Calculations on Ge3SeTe2 (space group No. 156) with DFT (r2SCAN) yield a theoretical band gap of 0.59 eV.

With MS-PBEl, we obtain for ordered LaRuGe0.5Si0.5 (space group No. 99) (at 2 GPa) an average volume per atom of 21.1 A^3/atom.